Calculated properties

Q: What does PBE+D3(BJ) give for rhombohedral Zn₂PI [R3m]?
A: The volume is 25 Å³ per atom.

Q: What does DFT-PBEsol give for Co replacing Cr (CoCr) in calcite-type chromium borate (1 in 8)?
A: The calculated widest gap near the Fermi level is 0.614 eV and the calculated gap between filled and empty levels is 0.614 eV.